DFT results

[ωB97X-D3(BJ)] the gas-phase abstraction Co(tmeda)Cl2 + OH → Co(CH3N(CH2)CH2CH2N(CH3)CH3)Cl2 + H2O, tmeda: tetramethylethylenediamine (remark: spin-contaminated): triplet-path activation entropy from the free reactants (298 K, 1 bar) = -157.1 J/(mol K), ZPE correction to ΔH‡ (triplet surface, relative to separated reactants) = 1.8 kJ/mol
[ωB97X-D3(BJ)] vapor-phase conversion of Mo(CH2CHCHCH2)2 into MoH(CH2CHCHCH2)2(OH) via H2O oxidative addition: triplet-path activation entropy from the free reactants (298 K, 1 bar) = -155.4 J/(mol K), ZPE correction to ΔH‡ (triplet surface, relative to separated reactants) = -3.3 kJ/mol
[ωB97X-D3(BJ)] gas-phase conversion of Ti(CH3)Cl3 to Ti(HCOO)Cl3 via protonolysis by HCOOH with release of CH4: molar activation entropy from infinitely separated reactants along the singlet reaction path at 1 bar and 298 K = -182.8 J/(mol K), ZPVE term in the enthalpy barrier for the singlet channel with respect to infinitely separated reactants = -1.6 kJ/mol
[ωB97X-D3(BJ)] gas-phase ligand exchange Sb(N(CH3)2)3 + Al(CH3)3 → Sb(N(CH3)2)2(CH3) + Al(N(CH3)2)(CH3)2: molar activation entropy from infinitely separated reactants along the singlet reaction path at 1 bar and 298 K = -214.6 J/(mol K), ZPVE term in the enthalpy barrier for the singlet channel with respect to infinitely separated reactants = 9.2 kJ/mol
[ωB97X-D3(BJ)] vapor-phase conversion of NbBr5 and SiH(CH3)3 into NbHBr4 and SiBr(CH3)3 by exchange of ligands: molar activation entropy from infinitely separated reactants along the singlet reaction path at 1 bar and 298 K = -176.9 J/(mol K), ZPVE term in the enthalpy barrier for the singlet channel with respect to infinitely separated reactants = 3.8 kJ/mol
[ωB97X-D3(BJ)] silylation channel of the gas-phase Mo(CH2CHCH2)4 + Si2H6 reaction leading to Mo(CH2CHCH2)3(SiH3) + SiH3CH2CHCH2: molar activation entropy from infinitely separated reactants along the singlet reaction path at 1 bar and 298 K = -166.5 J/(mol K), ZPVE term in the enthalpy barrier for the singlet channel with respect to infinitely separated reactants = 11.6 kJ/mol
[ωB97X-D3(BJ)] gas-phase abstraction Hf(N(CH3)2)3Cp + CH3 → Hf(CH3NCH2)(N(CH3)2)2Cp + CH4: doublet TS entropy relative to isolated reactants (T = 298 K, p = 1 bar) = -145.5 J/(mol K), ZPVE term in the enthalpy barrier for the doublet channel with respect to infinitely separated reactants = -1.2 kJ/mol
[ωB97X-D3(BJ)] gas-phase ligand exchange Ta((CH3)3CN)(N(CH3)2)3 + SiH2Cl2 → TaH((CH3)3CN)(N(CH3)2)2 + SiHCl2N(CH3)2: molar activation entropy from infinitely separated reactants along the singlet reaction path at 1 bar and 298 K = -192.9 J/(mol K), ZPVE term in the enthalpy barrier for the singlet channel with respect to infinitely separated reactants = 5.7 kJ/mol
[PBE0-D3(BJ)] gas-phase reaction SiF3(NHMe) → SiHF3 + HN=CH2 (remark: not checked against measurements): ΔS‡ (298 K, 1 bar), one step = -10 J/(mol K)
[ωB97X-D3(BJ)] gas-phase conversion of Ga(CH3O)(CH3)2 to Ga(CH3O)2(CH3) via protonolysis by CH3OH with release of CH4: molar activation entropy from infinitely separated reactants along the singlet reaction path at 1 bar and 298 K = -169.0 J/(mol K), ZPVE term in the enthalpy barrier for the singlet channel with respect to infinitely separated reactants = -5.6 kJ/mol
[ωB97X-D3(BJ)] gas-phase protolysis Nb((CH3)3CN)(N(CH3)2)3 + N2H4 → Nb((CH3)3CN)(N(CH3)2)2(NH2NH) + HN(CH3)2: molar activation entropy from infinitely separated reactants along the singlet reaction path at 1 bar and 298 K = -189.1 J/(mol K), ZPVE term in the enthalpy barrier for the singlet channel with respect to infinitely separated reactants = -2.8 kJ/mol
[ωB97X-D3(BJ)] gas-phase conversion of Ti(CH3O)3F to Ti(CH3O)4 via protonolysis by CH3OH with release of HF: molar activation entropy from infinitely separated reactants along the singlet reaction path at 1 bar and 298 K = -171.1 J/(mol K), ZPVE term in the enthalpy barrier for the singlet channel with respect to infinitely separated reactants = -3.0 kJ/mol
[ωB97X-D3(BJ)] gas-phase conversion of Sn(CH3)4 to Sn(CH3)3I via protonolysis by HI with release of CH4: molar activation entropy from infinitely separated reactants along the singlet reaction path at 1 bar and 298 K = -132.9 J/(mol K), ZPVE term in the enthalpy barrier for the singlet channel with respect to infinitely separated reactants = 2.5 kJ/mol
[ωB97X-D3(BJ)] gas-phase abstraction Ir(acac)3 + CH3 → Ir(CH3C(O)CHC(CH2)O)(acac)2 + CH4, acac: acetylacetonate: doublet TS entropy relative to isolated reactants (T = 298 K, p = 1 bar) = -133.0 J/(mol K), ZPVE term in the enthalpy barrier for the doublet channel with respect to infinitely separated reactants = -1.8 kJ/mol
[ωB97X-D3(BJ)] gas-phase conversion of Ta(CH3)3Cl2 to Ta(CH3)2Cl3 via protonolysis by HCl with release of CH4: molar activation entropy from infinitely separated reactants along the singlet reaction path at 1 bar and 298 K = -151.0 J/(mol K), ZPVE term in the enthalpy barrier for the singlet channel with respect to infinitely separated reactants = 4.2 kJ/mol
[ωB97X-D3(BJ)] gas-phase protolysis TiCpCl3 + N2H4 → Ti(NH2NH)Cl3 + CpH: molar activation entropy from infinitely separated reactants along the singlet reaction path at 1 bar and 298 K = -190.7 J/(mol K), ZPVE term in the enthalpy barrier for the singlet channel with respect to infinitely separated reactants = -10.6 kJ/mol